Compound & Space group & Method & Result \\
\hline
Gd2Te4SO14 & P-1 & DFT (r2SCAN) & elastic constant (C24) 5.7 GPa; elastic constant (C25) 3.5 GPa; elastic constant (C26) 0.5 GPa; elastic constant (C34) 13.1 GPa; elastic constant (C35) 5.6 GPa; elastic constant (C36) 6.3 GPa \\
InOF & Fddd, no. 70 & DFT (r2SCAN) & elastic constant (C11) 216 GPa; elastic constant (C12) 130 GPa; elastic constant (C13) 97.4 GPa; elastic constant (C22) 247 GPa; elastic constant (C23) 126 GPa; elastic constant (C33) 272 GPa \\
Bi6NbO12 & R-3 & DFT (r2SCAN) & elastic constant (C11) 118 GPa; elastic constant (C12) 63.1 GPa; elastic constant (C13) 40.7 GPa; elastic constant (C33) 165 GPa; elastic constant (C44) 29.9 GPa; elastic constant (C14) 12.2 GPa \\
SbN2Te2 & C2/m & r2SCAN+rVV10 & elastic constant (C46) -0.2 GPa \\